DFT results

1. Pb4S3Te in Pm, Bi substituting for Pb (site 1 of 4), 1 in 16: r2SCAN+rVV10 substitutional energy 1.1 eV
2. AlMn2 in I4/mmm: DFT-HSE06 mean density of states in a window of roughly ±0.2 eV centred on E_F 0.754 states/eV per atom, average electron speed at the Fermi level 3.183 10⁵ m/s
3. CuKTe in P-6m2: HISS calculated E_gap 1.9 eV
4. GeSi7C7Sn in R3m: PET-OMAD-S (machine-learned potential) E_form 0.1 eV atom⁻¹
5. As5HfLa4 in I4, P_{As} center (next to 2 Hf and 4 La), 1 out of 15: DFT-r2SCAN mean density of states in a window of roughly ±0.4 eV centred on E_F 0.255 states/eV per atom
6. Mg2Mo3O8 in P6_3mc, Ga_{Mo} center, 1 out of 6: DFT-r2SCAN (remark: doubtful: a label or description may not fit the structure that was computed) lattice parameter a 5.855 Å, unit-cell parameter c 10.02 Å, ⟨d_NN⟩ (dopant site, 6-fold coordination) 1.981 Å, per-atom volume change ΔV/V_0 -1.021 %
7. IrSiZr in Pnma: DFT-PBEsol mean density of states in a window of roughly ±0.4 eV centred on E_F 0.531 states/eV per atom, modulus of rigidity (Hill average) 119.2 GPa, Hill-averaged Young's modulus 302.5 GPa, polycrystalline Poisson's ratio ν (Hill average) 0.269, v_L (polycrystal) 5.875 km/s, v_t (polycrystal) 3.302 km/s
8. InK2O4Sc in P2/m, N_{O} center (next to 2 In and 1 Sc), 1 out of 16: DFT-r2SCAN net spin magnetisation per cell 1 Bohr magnetons, maximum spin magnetic moment on a single atom 0.729 Bohr magnetons
9. BK3P2 in C2/c, Se_{P} center, 1 out of 8: r2SCAN+D4 net spin magnetisation per cell 1 Bohr magnetons, maximum spin magnetic moment on a single atom 0.227 Bohr magnetons
10. MoS6Te2W3 in P-6m2, Mo_{W}× center (next to 6 Te), 36-atom simulation cell: PBEsol+DMFT largest lasting magnetic moment of any d shell in the paramagnetic regime 0.026 Bohr magnetons, largest instantaneous d-shell moment m_inst 1.748 Bohr magnetons
11. La2Pd3NiGa2 in P3m1, neutral Ni-on-Ga antisite (next to 3 Ni and 3 Pd), 32-atom cell: DFT-HSE06 mean density of states in a window of roughly ±0.4 eV centred on E_F 0.449 states/eV per atom
12. BaSrIn in F-43m: DFT (LDA) (remark: doubtful: it includes the strain energy of another functional's geometry) E_form -0.2 eV atom⁻¹
13. FeSbSe in P2_1/c, Co_{Fe} center, 1 out of 12: DFT-PBEsol (remark: doubtful) calculated maximum gap around the Fermi energy 0.370 eV
14. Ga2O4Zn spinel: DFT-r2SCAN harmonic average of the effective mass of holes over crystal directions 1.601 m_0
15. Nb2IrRh in P4/mmm, neutral Rh-on-Ir antisite, 32-atom cell: DFT-PBEsol mean density of states in a window of roughly ±0.4 eV centred on E_F 0.818 states/eV per atom
16. Cd4SeTe4Zn in I-4m2, Te_{Cd}× center (next to 2 Se and 2 Te), 30-atom simulation cell: optB88-vdW (remark: doubtful: the moment doesn't fit the electron count, so bands are partly filled on this k-mesh) net spin magnetisation per cell 1.552 Bohr magnetons, maximum spin magnetic moment on a single atom 0.421 Bohr magnetons
17. AsCaHZn in Cmc2_1: GW (G0W0 from PBEsol) calculated E_gap 1.7 eV
18. AuLuSi in P-6m2, In_{Si} center, 1 out of 8: r2SCAN+SOC mean density of states in a window of roughly ±0.4 eV centred on E_F 0.178 states/eV per atom
19. Ir3NbY2 in P6_3/mmc: DFT-PBEsol lattice parameter a 5.549 Å, unit-cell parameter c 8.242 Å
20. CaPd2PAs in I4mm, (100) surface, 6.3 Å film: r2SCAN+D3(BJ) γ_surf 1.3 J m-2
21. CSeTiZr in P6_3mc, Ti_{i}× center, 32-atom simulation cell: DFT-HSE06 mean density of states in a window of roughly ±0.4 eV centred on E_F 0.267 states/eV per atom
22. CsSiTe3 in Cc, V_{Si}× center (site 1 of 2), 40-atom supercell, elemental reference states: DFT-r2SCAN formation energy E_f 1.4 eV
23. CsH in P6_3/mmc, V_{Cs}× center, supercell size: 36 atoms, chemical potential limit: Cs-rich: GAM formation energy E_f 2.3 eV
24. Cs3ClBr2 in P-3m1: DFT-HSE06 E_form -2.0 eV atom⁻¹
25. Ga5MgO8 in F-43m: DFT-r2SCAN lattice parameter a 8.431 Å
26. (101) CuSr2 surface in I4/mcm, 10.3 Å thick: DFT-HSE06 (remark: doubtful: it includes the strain energy of another functional's geometry) γ_surf 0.4 J m-2
27. Mo6NbTi in Amm2, Ti_{Mo}× center (site 1 of 4), 32-atom supercell, elemental reference states: r2SCAN+SOC (remark: doubtful: it includes the strain energy of another functional's geometry) formation energy E_f 0.0 eV
28. CsKC2 in Pnma, (010) surface, 8.8 Å film: HISS CBM depth below vacuum 0.7 eV
29. BeCd4S5 in I-4: DFT-PBEsol average volume per atom 22 Å^3/atom
30. (001) NZr2 surface in I4_1/amd, 11.9 Å thick: MS1 mean density of states in a window of roughly ±0.2 eV centred on E_F 0.488 states/eV per atom
31. ZnO2 in Pa-3, (110) surface, 5.2 Å film: DFT-r2SCAN γ_surf 1.5 J m-2
32. (11-20) Co2Ni4Pd surface in R-3m, 3.8 Å thick: DFT-PBEsol vacuum work function 4.6 eV